Simulation summary

formula, symmetry, method, computed VBM–CBM gap [eV]
monoclinic Na4HClBr2, "P2/m, No. 10", HSE06 hybrid DFT, 4.9
monoclinic PbZnCd2Se2Te2, "Cm, No. 8", HSE06 hybrid DFT, 1.6